First-principles data

Calculations on BiF3 [Pnma] with r2SCAN meta-GGA yield a hole mass (along a) of 3.5 m_e, a hole mass (along c) of 3.7 m_e and a hole mass (along b) of 5.4 m_e.

Calculations on Rb$_{2}$KGa$_{3}$F$_{12}$ [No. 166] with r2SCAN meta-GGA yield a volume of 15.3 Å³ per atom.